DFT results

(0001)-oriented HfZr₃ surface (P6₃/mmc), film thickness 7.6 Å by DFT (PBEsol) -> density of states within about 0.2 eV of the Fermi level 1.594 states/eV per atom